Calculated properties

With DD-PBE0 on HSE06 geometries, we obtain for Cl on O's site next to interstitial H in monoclinic ZrO2 in P21/c (charge +1, spin 1/2, on the O site with 3 Zr at a mean 2.09 Å, about C1 symmetry, nucleus: Zr with 7 O at 2.05 to 2.29 Å, 3.17 Å from the atom with the most spin) (remark: hardly checked against measurements for such a metal; this charge is never the stable one; much of the isotropic part may be the PAW potential's error; the isotropic part is numerically unsure by about 3 MHz; the orbital term is left out, and may be large; the isotropic part lacks core polarization) an isotropic component of the ⁹¹Zr hyperfine tensor of 27.2 MHz. Calculations on Al on Zr's site next to Ta on Hf's site in HfZrO4 in Pc (polar orthorhombic phase, Hf and Zr in alternate (001) planes, charge +1, spin 1/2, about C1 symmetry, nucleus: Zr with 7 O at 2.04 to 2.48 Å, 2.48 Å from the atom with the most spin) with DFT-HSE06 (remark: hardly checked against measurements for such a metal; a lower, rearranged state exists; the isotropic part is numerically unsure by about 3 MHz; the isotropic part lacks core polarization) yield an isotropic component of the ⁹¹Zr hyperfine tensor of 5.63 MHz. With DD-PBE0 on HSE06 geometries, we obtain for Al on Si's site next to a vacancy of O in ZrSiO4 in I41/amd (charge 0, spin 1/2, about Cs symmetry, nucleus: Zr with 7 O at 2.07 to 2.25 Å, 3.69 Å from the atom with the most spin) (remark: the isotropic part is numerically unsure by about 3 MHz; the isotropic part lacks core polarization) an isotropic component of the ⁹¹Zr hyperfine tensor of -36.9 MHz.